Crystal, Symmetry, Theory, Result
potassium trithioantimonate(III), P2₁3, r²SCAN+rVV10, EFG tensor eigenvalue V_zz for Sb -26.5 ×10²¹ V/m²; asymmetry parameter of the electric field gradient at Sb 0.00; magnitude of the Sb quadrupole coupling constant 348 MHz; highest NQR transition frequency for Sb 104 MHz; EFG tensor eigenvalue V_zz for S 14.3 ×10²¹ V/m²; asymmetry parameter of the electric field gradient at S 0.11
La₂Cu₂Ge₃, Cmcm, r2SCAN meta-GGA, EFG tensor eigenvalue V_zz for Cu -1.35 ×10²¹ V/m²; asymmetry parameter of the electric field gradient at Cu 0.25; magnitude of the Cu quadrupole coupling constant 7.20 MHz; highest NQR transition frequency for Cu 3.64 MHz
SrZnGaAl2, I4mm, r2SCAN meta-GGA, EFG tensor eigenvalue V_zz for Al -1.77 ×10²¹ V/m²; asymmetry parameter of the electric field gradient at Al 0.13; magnitude of the Al quadrupole coupling constant 6.29 MHz; highest NQR transition frequency for Al 1.88 MHz
LiTlAgBr₃, P2₁/m, r²SCAN+rVV10, EFG tensor eigenvalue V_zz for Ag -2.64 ×10²¹ V/m²; asymmetry parameter of the electric field gradient at Ag 0.71
Sr₃AcMn₂O₈, Amm2, r²SCAN+U, EFG tensor eigenvalue V_zz for Ac -16.2 ×10²¹ V/m²; asymmetry parameter of the electric field gradient at Ac 0.12
Y₂CoRh, Amm2, r2SCAN meta-GGA, EFG tensor eigenvalue V_zz for Co -1.50 ×10²¹ V/m²; asymmetry parameter of the electric field gradient at Co 0.67; magnitude of the Co quadrupole coupling constant 15.3 MHz; highest NQR transition frequency for Co 3.12 MHz; EFG tensor eigenvalue V_zz for Rh -5.46 ×10²¹ V/m²; asymmetry parameter of the electric field gradient at Rh 0.88
AgVO₂(SeO₃), Pbcm, r2SCAN meta-GGA, EFG tensor eigenvalue V_zz for Se -33.8 ×10²¹ V/m²; asymmetry parameter of the electric field gradient at Se 0.17
K₂YBiTe₄, P2/m, r²SCAN+rVV10, EFG tensor eigenvalue V_zz for Y 0.64 ×10²¹ V/m²; asymmetry parameter of the electric field gradient at Y 0.85; EFG tensor eigenvalue V_zz for Bi 5.54 ×10²¹ V/m²; asymmetry parameter of the electric field gradient at Bi 0.43; magnitude of the Bi quadrupole coupling constant 56.5 MHz; highest NQR transition frequency for Bi 9.28 MHz